{"formula": "Ta solute atom in the [001]-tilt Σ5 (310) symmetric grain boundary of bcc W", "case": "W substitutional site, 1.2 Å off the boundary plane, 1 solute/0.79 nm²", "xc": "r2SCAN", "remark": "this method missed its lab check", "segregation energy from a substitutional site in bulk W (negative if bound) [eV]": 0.11}